| Crystal | Symmetry | Case | Method | Remark | Result | expt. |
|---|---|---|---|---|---|---|
| orthorhombic Ag2ZnGeS2Te2 | Fmm2, orthorhombic | - | r2SCAN | - | frequency of the lowest Γ-point optical mode (negative values denote imaginary frequencies) 24.33 cm^-1 | - |
| tetragonal AlLaRu2Ge2 | P4mm, tetragonal | - | PBEsol | - | frequency of the lowest Γ-point optical mode (negative values denote imaginary frequencies) 88.19 cm^-1 | - |
| trigonal GeSiC | P3m1, trigonal | at 9 gigapascals | PET-OMat-S (machine-learned potential) | - | frequency of the lowest Γ-point optical mode (negative values denote imaginary frequencies) 113.3 cm^-1 | - |
| Cs3Ag2I | P4/mmm | - | PBEsol | - | frequency of the lowest Γ-point optical mode (negative values denote imaginary frequencies) 27.21 cm^-1 | - |
| tetragonal YScO2S | P4mm, tetragonal | - | SevenNet-l3i5+D3(BJ) (machine-learned potential) | - | frequency of the lowest Γ-point optical mode (negative values denote imaginary frequencies) 140.8 cm^-1 | - |
| monoclinic Ag2Sc2S3Se | C2, monoclinic | -2% biaxial strain parallel to (001) | PBEsol | - | frequency of the lowest Γ-point optical mode (negative values denote imaginary frequencies) 10.58 cm^-1; direction-averaged optical dielectric constant 7.210; static refractive index n(0) averaged over directions 2.685 | - |
| NbNi4Ga | C2/m | - | HSE06 | doubtful: it relaxed to a cell whose proportions differ from the given one's by over 8% | frequency of the lowest Γ-point optical mode (negative values denote imaginary frequencies) 105.0 cm^-1 | - |
| tetragonal LaMo2Ga2C | P4/mmm, tetragonal | - | HSE06 | - | frequency of the lowest Γ-point optical mode (negative values denote imaginary frequencies) 129.5 cm^-1 | - |
| rhombohedral Bi | R-3m | +3% uniaxial strain along [1-100], other dimensions held | LDA | - | frequency of the lowest Γ-point optical mode (negative values denote imaginary frequencies) 54.73 cm^-1 | - |
| trigonal Zr2SSeTe2 | P3m1, trigonal | - | r2SCAN+D3(BJ) | - | frequency of the lowest Γ-point optical mode (negative values denote imaginary frequencies) 23.83 cm^-1 | - |
| tetragonal Fr5CuO2S | P4/mmm, tetragonal | - | r2SCAN | - | frequency of the lowest Γ-point optical mode (negative values denote imaginary frequencies) 17.13 cm^-1 | - |
| triclinic Hg3GeO4 | P1, triclinic | - | HSE06+D3(BJ) | - | frequency of the lowest Γ-point optical mode (negative values denote imaginary frequencies) 43.73 cm^-1 | - |
| monoclinic plumbic oxide (PbO2) | C2/m, monoclinic | +2% [010] uniaxial strain | r2SCAN | - | frequency of the lowest Γ-point optical mode (negative values denote imaginary frequencies) 76.25 cm^-1 | - |
| spinel dimagnesium silicate | - | -1.5% [111] uniaxial strain | r2SCAN | - | frequency of the lowest Γ-point optical mode (negative values denote imaginary frequencies) 214.8 cm^-1; direction-averaged lattice contribution to the thermal conductivity at 300 K 37.70 W/(m·K); basal-plane (⊥ c) lattice thermal conductivity at T = 300 K 37.50 W/(m·K); phonon thermal conductivity along the c-axis at 300 K 38.11 W/(m·K); direction-averaged lattice contribution to the thermal conductivity at 300 K with every element isotopically pure 39.06 W/(m·K) | unstrained Mg2SiO4 (forsterite, Pnma): thermal conductivity = 3.3 W/(m K) (ceramic), thermal conductivity = 3.35 W/(m K) (298 K, substrate ceramic), thermal conductivity = 3.46 W/(m K) (ceramic) |
| cubic IrGa2 | Fm-3m, cubic | - | N12 | - | frequency of the lowest Γ-point optical mode (negative values denote imaginary frequencies) 173.2 cm^-1 | - |
| tetragonal SrRh2GeP | I4mm, tetragonal | - | PBEsol | - | frequency of the lowest Γ-point optical mode (negative values denote imaginary frequencies) 126.9 cm^-1; basal-plane resistivity due to electron-phonon scattering at 300 K 35.13 μΩ cm; 300 K lattice-scattering resistivity along c 21.88 μΩ cm; electron-phonon coupling parameter 0.354; electronic mean free path ℓ at 300 K 6.270 nm | - |